Simulation summary

Task: estimate the r2SCAN result for PdLa2O4 (I4/mmm, #139) (fixed La2CuO4 cell) (remark: doubtful).
Answer: near-Fermi-level density of states (DOS, window half-width ≈ 0.2 eV) 0.227 states/eV per atom

Q: What does TPSS give for TaAg (Cmmm) (on the lattice of WAg)?
A: The near-Fermi-level density of states (DOS, window half-width ≈ 0.2 eV) is 0.661 states/eV per atom and the mean Fermi velocity ⟨v_F⟩ is 5.870 10⁵ m/s.

Task: estimate the r2SCAN+D3(BJ) result for AuSn2Sb2 (C222) (remark: doubtful: the cells may differ in a second way, such as a distortion that only some of them made, so their differences needn't come from the stated change).
Answer: near-Fermi-level density of states (DOS, window half-width ≈ 0.2 eV) 0.433 states/eV per atom

Q: What does PBEsol give for rocksalt carborundum (Fm-3m, #225)?
A: The near-Fermi-level density of states (DOS, window half-width ≈ 0.2 eV) is 0.139 states/eV per atom and the total-energy difference E − E_R3m is 654.5 meV per atom.

Task: estimate the r2SCAN result for WMo3 (P2/m) (+1.2% uniaxial strain along [001]).
Answer: near-Fermi-level density of states (DOS, window half-width ≈ 0.2 eV) 0.510 states/eV per atom, mean Fermi velocity ⟨v_F⟩ 7.618 10⁵ m/s and uniaxial stress σ (positive in tension) 4.167 GPa

Task: estimate the PBEsol result for AgAu (P63/mmc, #194).
Answer: near-Fermi-level density of states (DOS, window half-width ≈ 0.2 eV) 0.288 states/eV per atom and mean Fermi velocity ⟨v_F⟩ 8.051 10⁵ m/s

Q: What does PBE give for VNbTi2Si4 (Pmm2, #25)?
A: The near-Fermi-level density of states (DOS, window half-width ≈ 0.2 eV) is 0.625 states/eV per atom.

Q: What does revPBE give for SnZnHf4 (C2/m, #12)?
A: The near-Fermi-level density of states (DOS, window half-width ≈ 0.2 eV) is 0.457 states/eV per atom.

Q: What does PBE give for Zn3Mn (Pm-3m, #221) (remark: not the ground state)?
A: The near-Fermi-level density of states (DOS, window half-width ≈ 0.2 eV) is 0.572 states/eV per atom, the mean Fermi velocity ⟨v_F⟩ is 5.031 10⁵ m/s, the spin polarization around the Fermi energy is -27.95 % and the largest on-site spin moment is 2.791 Bohr magnetons.
In the lab, Zn3Mn (α) shows an ordered moment of 2.5 μB (for Mn, neutron diffraction).

Q: What does optB88-vdW give for zincblende iron mononitride (F-43m, #216)?
A: The near-Fermi-level density of states (DOS, window half-width ≈ 0.2 eV) is 0.639 states/eV per atom and the mean Fermi velocity ⟨v_F⟩ is 3.708 10⁵ m/s.

Task: estimate the PBE result for CoAgO4 (Amm2, #38).
Answer: near-Fermi-level density of states (DOS, window half-width ≈ 0.2 eV) 0.782 states/eV per atom

Task: estimate the PBEsol result for dinickel germanide (P63/mmc, #194).
Answer: near-Fermi-level density of states (DOS, window half-width ≈ 0.2 eV) 0.592 states/eV per atom

Q: What does r2SCAN+rVV10 give for PdPt3Ge2Si2 (Pm, #6) ((010)-plane biaxial strain: +1.5%, cell clamped out of plane)?
A: The near-Fermi-level density of states (DOS, window half-width ≈ 0.2 eV) is 0.263 states/eV per atom.

Task: estimate the PBEsol result for Mo3Ir (Pm-3n) (-1.2% biaxial strain in the (001) plane).
Answer: near-Fermi-level density of states (DOS, window half-width ≈ 0.2 eV) 1.141 states/eV per atom, elastic strain energy 8.413 meV per atom and avg. in-plane stress (+ = tension) -7.633 GPa

Q: What does r2SCAN give for ZrCr2N3 (I4/mmm) (remark: not the ground state)?
A: The near-Fermi-level density of states (DOS, window half-width ≈ 0.2 eV) is 0.230 states/eV per atom, the spin polarization around the Fermi energy is 8.43 % and the largest on-site spin moment is 2.419 Bohr magnetons.

Q: What does PBE give for MoRu2 (C2/c, #15)?
A: The near-Fermi-level density of states (DOS, window half-width ≈ 0.2 eV) is 0.866 states/eV per atom, the direction-averaged Drude plasma frequency is 5.588 eV and the orientation-averaged ρλ product is 7.684 10⁻¹⁶ Ω m².